When monoclinic Cd₂Mn₃O₈ in C2/m is calculated with r2SCAN (remark: not the ground state), the largest spin moment on one atom is 2.687 μB.